According to r2SCAN on HSE06 geometries, Os on Si's site in 4H-SiC (P63mc) (4H polytype, charge +1, spin 1/2, on the quasi-cubic site of Si, about Cs symmetry, nucleus: Si with 4 C at 1.87 to 1.90 Å, 3.14 Å from the atom with the most spin, mean of 2 alike) has a spin density integrated over the atom's Voronoi cell of 0.016 electrons. At the DD-PBE0 on HSE06 geometries level, Cu at an interstitial site adjacent to Hf-site Zr in monoclinic HfO$_2$ (charge +2, spin 1/2, about C1 symmetry, nucleus: Hf with 7 O at 2.04 to 2.23 Å and 1 Cu at 2.55 Å, 2.55 Å from the atom with the most spin, the higher in isotropic coupling's size of 2 such) shows a spin density integrated over the atom's Voronoi cell of -0.005 electrons.